amorphous oxide of In and Zn in the atomic ratio 1:2, O atom (bonded to 2 In and 2 Zn; 3.20 Å from the defect) at interstitial H (charge -1; as a hydroxyl; nearest metals In at 2.4 Å, Zn at 2.5 Å, Zn at 2.5 Å, In at 2.6 Å and Zn at 3.4 Å); HSE06 on r²SCAN geometries (remark: such values missed their lab check; a learned potential made the glass; it may ionize in a larger cell; metals trap two of the electrons, and in HSE06 such forms are almost never as stable as charge +1); C_Q(¹⁷O) -2.64 MHz
Ti2AlC [P63/mmc], La migration by the vacancy mechanism, on Al's site, paired with a vacancy of Al; RPBE on r²SCAN geometries (remark: not checked against measurements); solute–vacancy binding energy (positive = attractive) 0.29 eV
amorphous mixed oxide of indium, gallium and zinc in the atomic proportions 3:2:1, In atom (bonded to 5 O; to 6 O without the defect; 2.60 Å from the defect) at interstitial H (charge -1; as a hydroxyl; nearest metals Ga at 2.4 Å, Ga at 2.5 Å, In at 2.6 Å, In at 2.9 Å and Ga at 3.3 Å); LAK on r²SCAN geometries (remark: such values missed their lab check, which had only other elements; a learned potential made the glass; metals trap two of the electrons, and in HSE06 such forms are almost never as stable as charge +1); ¹¹⁵In quadrupole coupling C_Q (eQV_zz/h) -260 MHz
α-cristobalite SiO2 (101) with silanol number αOH = 4.9 nm⁻² (single silanols), O atom (in a molecule with no bond to the surface; bonded to B and C; accepting an H bond from O; one of 3 alike) of intact adsorbed B(OEt)3, coverage 0.61 per nm²; HSE06 ΔSCF on r²SCAN+rVV10 geometries (remark: its lab check passed, but had no case like this); binding energy Eb of the oxygen 1s level with respect to the vacuum level of the surface without adsorbates (calibrated to one measured line) 538.80 eV; oxygen 1s core-electron binding energy shift (ΔCEBE) from the same level in the substrate 0.85 eV
diamond cubic Si, defect pair of a substitutional Au dopant and vanadium at an interstitial site, charge +1, spin 1/2, about C2v symmetry, nucleus: Si with 3 Si at 2.35 to 2.39 Å, 1 V at 2.43 Å and 1 Au at 2.46 Å, 2.43 Å from the atom with the most spin, mean of 2 alike; hybrid DFT (HSE06) (remark: the ground state is unsure; may be spin-contaminated; the isotropic part lacks core polarization); isotropic part of the ²⁹Si hyperfine tensor 92.9 MHz; b(²⁹Si) (A∥ = a + 2b) 18.2 MHz
CoSi2 [Fm-3m], (111) cleavage with Ta replacing Co atoms at the fracture plane, fluorite-type structure, 2.05 Ta per nm² or 1 per 4 primitive cells of the plane, neutral cell, cut between atomic planes 1.53 Å apart, with Si outermost on both sides; r²SCAN+rVV10 on r²SCAN geometries (remark: not checked against measurements); change in relaxed work of separation per Ta atom (bulk-to-surface segregation energy, negative if embrittling) -1.17 eV; change in relaxed work of separation ΔW_sep/W_sep,0 relative to the pure crystal -10.0 %; energy per unit cross-sectional area to cleave into two relaxed surfaces 3.46 J m-2
fluorinated hexagonal wurtzite (P6_3mc) ZnO(10-10) with 11.9 F/nm², ligand transfer F* + SiF3Cl → Cl* + SiF4, which hands Cl to a top Zn atom (originally bonded to 4 F and 1 O), 1.34 nm² cell; HSE06-D3(BJ)//r²SCAN+rVV10 (remark: not checked against measurements; the surface is metastable, as it has a lower form); ΔE_ads before reaction (negative if bound) -0.22 eV; E_rxn for the most stable form of the surface found, isolated reactants to isolated products -1.19 eV
periclase (MgO), Sc incorporated on the Mg sublattice (ScMg), charge 0, spin 1/2, about D4h symmetry, nucleus: Sc with 6 O at 2.14 to 2.21 Å, part of the defect and with the most spin; hybrid DFT (HSE06) (remark: transition-metal guests' couplings missed their lab check; the orbital term is left out, and may be large); a_iso(⁴⁵Sc) -132 MHz; anisotropic hyperfine constant b of ⁴⁵Sc (A∥ = a + 2b) -41.4 MHz
gaseous Mg(NHMe)(NEtMe), name: (ethylmethylamido)(methylamido)magnesium; G0W0@ωB97X-D3(BJ)//ωB97X-D3(BJ) (remark: not checked against measurements); ionisation energy of occupied level 14, counted from the highest, degenerate levels grouped 21.2 eV; ionisation energy of occupied level 15, counted from the highest, degenerate levels grouped 24.0 eV; ionisation energy of occupied level 16, counted from the highest, degenerate levels grouped 25.8 eV; ionisation energy of occupied level 17, counted from the highest, degenerate levels grouped 26.7 eV
P6_3mc ZnO with a substitutional Lu_Zn concentration of 5.9×10²⁰ cm⁻³ (1.39% of Zn sites), periodic array of neutral dopants, at the undoped r2SCAN lattice, no spin-orbit coupling; TASK on r²SCAN geometries (remark: the same calculation in HSE06 missed its lab check); optical effective mass along the c axis (undoped host, rigid bands, same electron concentration) 0.386 m₀; basal-plane (⊥ c) electron conductivity mass of the pristine host under equivalent rigid-band n-type doping 0.404 m₀
cubic BN (F-43m) containing 1.3×10²¹ cm⁻³ substitutional Sn on B sites (1.56% site fraction), periodic array of neutral dopants, at the undoped r2SCAN lattice, no spin-orbit coupling; TASK on r²SCAN geometries (remark: not checked against measurements); Fermi energy above the conduction band edge for jellium doping of the pure host to the same electron density 0.510 eV
zincblende SiGe, Cd incorporated on the Si sublattice (CdSi), an ordered alloy, net spin 1 μB at charge -1 and 0 μB at charge -2; DFT (r2SCAN) (remark: less sure for a partly filled level; from an extrapolated curve; such values missed their lab check); Franck–Condon relaxation energy in charge state -1 after a vertical transition from charge state -2 0.04 eV; Huang–Rhys factor in charge state -1, starting from the geometry of charge state -2 2.1
clean (10-10) surface of AlN, reaction Ga(C2H5)3(g) → Ga(C2H5)2* + C2H5* (dissociative adsorption; Ga(C2H5)2 goes to the N atom and C2H5 to the Al atom) at two top atoms that face each other across a trough (bare Al and bare N), 1.23 nm² cell; ωB97M-V//r²SCAN+rVV10 (remark: r2SCAN+rVV10 missed its lab check on barriers; a higher saddle may lie on the way); ΔE‡ (from the adsorbed state) 0.63 eV; transition-state energy relative to the separated reactants -2.09 eV; reverse activation energy 0.33 eV
InAl3P4 [P-43m], K incorporated on the In sublattice (KIn), an ordered alloy; hybrid DFT (HSE06) (remark: a charge may not be stable; a further charge may be stable); maximum stable charge state, q_max 3 e
m-HfO2(-111) carrying 2.3 terminal OH/nm², 2.3 bridging OH/nm² and 2.3 H2O/nm², reaction O-H* + ZrCp(NMe2)3 → O-Zr(C5H5)(NMe2)2* + HNMe2 (first ligand exchange), 1.31 nm² cell; r²SCAN+rVV10 (remark: not checked against measurements); adsorption energy of the reactant before it reacts (negative values mean binding) -1.10 eV; reaction energy ΔE, separated reactants → separated products -1.66 eV; energy of the adsorbed products relative to the separated reactants, before desorption -1.31 eV
alpha-Al2O3, defect pair of La incorporated on the Al sublattice and Zr incorporated on the Al sublattice (LaAl–ZrAl), charge 0, spin 1/2, about C3 symmetry, nucleus: O with 2 Al at 1.83 Å, 1 Zr at 2.13 Å and 1 La at 2.48 Å, 2.13 Å from the atom with the most spin, mean of 3 alike; hybrid DFT (HSE06); isotropic ¹⁷O HFCC -0.85 MHz; A_dip(¹⁷O) (A∥ = A_iso + 2A_dip) -3.56 MHz; ¹⁷O quadrupole coupling constant -3.61 MHz; asymmetry parameter of the electric-field-gradient (EFG) tensor 0.37; spin density integrated over the atom's Voronoi cell 0.044 electrons; net p-electron spin within the atom's projector augmented-wave sphere 0.008 electrons
bond scission of adsorbed CH3CH2CH2CH2 that gives CH3CH2CHCH2* and H* on rhodium (100); non-spin-polarized r²SCAN+rVV10//rev-vdW-DF2 (remark: the same calculation in rev-vdW-DF2 missed its lab check; these minima needn't be the lowest); forward barrier height from the neighboring reactant-side minimum to the saddle point -0.006 eV; activation energy for the back reaction from the local minimum just after the saddle point 0.664 eV
amorphous mixed oxide of indium, gallium and zinc in the atomic proportions 1:1:4, metal atom (of those within 4 Å) whose 1s level changes most at interstitial H (charge +1); HSE06 ΔSCF on r²SCAN geometries (remark: not checked against measurements; a learned potential made the glass; without the cell's charged background, about 0.2 eV higher per unit of positive charge; some sites include a lasting rearrangement of the glass); Ga 2p XPS binding-energy shift from the element's average in the defect-free film (mean over 4 Ga-occupied sites) 0.37 eV; lowest shift in Ga 2p core-electron binding energy (ΔCEBE) among 4 gallium sites, measured from the gallium mean in the defect-free film 0.12 eV; Ga 2p core-level binding energy shift relative to the Ga average in the defect-free film (maximum over 4 sites where the atom is Ga) 0.61 eV; Zn 2p XPS binding-energy shift from the element's average in the defect-free film (mean over 14 Zn-occupied sites) 0.19 eV; lowest shift in Zn 2p core-electron binding energy (ΔCEBE) among 14 zinc sites, measured from the zinc mean in the defect-free film -0.56 eV; Zn 2p core-level binding energy shift relative to the Zn average in the defect-free film (maximum over 14 sites where the atom is Zn) 0.86 eV
elementary step Ta(CH3)2(NH2)Cl2* → Ta(CH3)2(NH)Cl2* + H* on the N-terminated (10-11) surface of ε-phase TaN; harmonic transition-state theory on rev-vdW-DF2 (remark: this method missed its lab check on barriers; the barrier may be far too high, as the path may not begin at the reactant's lowest pose); common logarithm of the rate constant of the back reaction in s⁻¹ per site, at 300 °C and unit coverages -4.9
(2×1)-reconstructed Ge(100) surface with one Ge–OH and one Ge–H per dimer, all Ge–OH on the same side of the row, C atom (in C9H17N2Zr; bonded to H, 2 C and Zr; one of 5 alike) of the adsorbed product of the step O-H* + ZrCp(NMe2)3 → O-Zr(C5H5)(NMe2)2* + HNMe2, coverage 0.78 per nm²; r²SCAN ΔSCF on r²SCAN+rVV10 geometries (remark: not checked against measurements; the product may have lower forms); ΔEB(C 1s) relative to C(H, 2 C, Zr) in gaseous ZrCp(NMe2)3 -0.47 eV; initial-state part of the C 1s shift (relative to C bonded to H, 2 C and Zr in gaseous ZrCp(NMe2)3) 0.47 eV; final-state (screening) part of the C 1s shift (relative to C bonded to H, 2 C and Zr in gaseous ZrCp(NMe2)3) -0.94 eV
Zr atom inserted into amorphous Ta50Si20N30, relaxed from the largest voids, mean over sites; DFT (r2SCAN) (remark: a learned potential made the glass); Bader charge of Zr at the saddle point of the lowest-barrier hop 1.61 e; Bader atomic volume of Zr at the saddle point of the lowest-barrier jump 13.3 Å3; atomic magnetic moment of Zr at the saddle of the minimum-barrier hop 0 μB; first-neighbor distance of Zr at the saddle of the hop with the lowest activation energy 2.14 angstrom
interstitial H near the pseudomorphic Al0.25Ga0.75As/GaAs(001) interface, 5.6 Å into the Al0.25Ga0.75As from interface 1, bonded to 1 As + 1 Ga at charge +1, bonded to 1 Al at charge -1; DFT (r2SCAN) (remark: one site in one model; its depth differs with its charge; the same calculation in HSE06 missed its lab check); trap energy ET − EV for the +1/-1 transition, with respect to the GaAs valence band 0.45 eV
dissociation of adsorbed MoOCl4 into adsorbed MoOCl3 and Cl on Al-precovered Mo(110) (14.3 Al atoms per nm²), 1.12 nm² cell; rev-vdW-DF2 (remark: this method missed its lab check on clean surfaces' barriers; it may split as it lands); Ea from the adsorbed reactant 0.16 eV
gaseous GaF3(OMe2), name: (dimethyl ether)trifluorogallium; G0W0@ωB97X-D3(BJ)//ωB97X-D3(BJ); ionisation energy of occupied level 1, counted from the highest, degenerate levels grouped 12.7 eV
GaN (wurtzite), Mg content 8.33% and Ti content 8.33% of cation sites, (0001) film at -2% biaxial strain, one quasi-random Ga40Mg4Ti4N48 cell, uniform polarization reversal through the layered hexagonal structure; r²SCAN+rVV10; mean anion displacement relative to the cations 1.330 angstrom; average effective charge carried by an anion during switching -2.93 e
amorphous mixed oxide of indium, gallium and zinc in the atomic proportions 10:1:1, In atom (bonded to 5 O; 2.71 Å from the defect) at interstitial H (charge -1; as a hydroxyl; nearest metals In at 2.4 Å, In at 2.5 Å, In at 2.7 Å, In at 2.9 Å and Ga at 3.2 Å); DFT (r2SCAN) (remark: such values missed their lab check, which had only other elements; a learned potential made the glass; it may ionize in a larger cell; metals trap two of the electrons, and in HSE06 such forms are almost never as stable as charge +1; includes a lasting rearrangement of the glass); ¹¹⁵In quadrupole coupling C_Q (eQV_zz/h) 381 MHz; EFG tensor asymmetry 0.35
GaN [P6_3mc], Ga knock-on, wurtzite structure, bonded to 4 N, 192-atom cell at 0 K, kicked about 3° off [000-1], 69° from pointing at a bonded neighbour, on a line that passes 0.2 Å from the N atom 3.2 Å ahead, one trajectory after a recoil of 51.4 eV; RPBE on r²SCAN geometries (remark: not checked against measurements); stored defect energy after relaxation 6.00 eV
transition state in the aqueous cleavage of the Cd-S bond of Cd(OH)(H2O)2-SH (a cluster model of CdS) by H3PO4, 3 further explicit waters, etchant at 1 mol/L, direct path with no adduct; at this point: 2 Cd-O bonds form and Cd-S breaks; B3LYP-D4/C-PCM; d(Cd–S) for the bond to the leaving group 3.194 angstrom; unsigned wavenumber of the imaginary mode 85 1/cm
silicon vacancy close to the Si(111)/SiO2 interface, 3.8 Å into the Si from interface 2, at a site bonded to 4 Si; TASK (remark: one site in one model; a nearby site is lower; a lower state of another sort isn't counted; the same calculation in HSE06 missed its lab check); Et − Ev (-1/-2), Si 0.87 eV
amorphous mixed oxide of indium, gallium and zinc in the atomic proportions 2:3:1, O atom (bonded to 2 Ga and 1 Zn; 3.48 Å from the defect) at interstitial H (charge +1; as a hydroxyl; nearest metals Ga at 2.5 Å, In at 2.6 Å, Zn at 2.7 Å, In at 2.8 Å and Ga at 2.8 Å); HSE06 on r²SCAN geometries (remark: such values missed their lab check; a learned potential made the glass); C_Q(¹⁷O) 5.79 MHz
abstraction MoF6(g) + GeH3(g) → MoF5(g) + GeH3F(g); ωB97M-V//ωB97X-D3(BJ) (remark: this method missed its lab check on transition metals' reaction enthalpies); 298 K reaction enthalpy -183.5 kJ/mol; reaction Gibbs free energy (T = 100 °C, p = 1 bar) -196.6 kJ/mol; reaction Gibbs free energy (T = 200 °C, p = 1 bar) -199.8 kJ/mol; reaction Gibbs free energy (T = 300 °C, p = 1 bar) -202.8 kJ/mol; reaction Gibbs free energy (T = 400 °C, p = 1 bar) -205.7 kJ/mol
otherwise clean GaAs(001)-c(4×4)α, reaction C2H5* → C2H5(g) (desorption of a radical) at a surface Ga atom, a neighbouring As bears nothing, the dimer is the middle one of its block, 1.28 nm² cell; RPBE//r²SCAN+rVV10 (remark: not checked against measurements); desorption energy, ΔE_des 1.33 eV